DFT results

formula, method, remark, shortest Ru-Ru bond length at the adsorbate/surface interface [angstrom], nearest surface Ru distance from adsorbate F [angstrom], nearest surface Ru distance from adsorbate O [angstrom], longest intra-adsorbate Ru-F bond length [angstrom], d(Ru–O) in the adsorbate [angstrom]
RuOF2/Ru(0001) adsorption system, rev-vdW-DF2, "some starts fell apart, so it may be short-lived", 2.33, 2.13, 2.04, 2.06, 1.97